a single W adatom on Al(111) with 0.25 ML Ag substituted into the top layer was studied in r2SCAN+rVV10 (remark: a lower site may have been missed; functionals disagree on its spin; the added element's arrangement is assumed), where its shortest interatomic distance to Al at the top of the lowest hopping barrier equals 2.42 Å, its adatom height at the transition state of the easiest hop, relative to the clean surface's outermost atom equals 1.63 Å and its abs(ms) of the adatom from Hirshfeld partitioning, saddle point of the lowest-barrier hop equals 2.48 Bohr magnetons.